Q: What does r²SCAN give for an O atom (bonded to 3 Ga at 1.87 to 1.92 Å) (the higher in coupling of 2 such) in amorphous Ga2O3 (defect-free, quenched sample 8) (remark: such values missed their lab check; a learned potential made the glass)?
A: The quadrupole coupling C_Q of ¹⁷O is 6.50 MHz and the field-gradient asymmetry η is 0.32.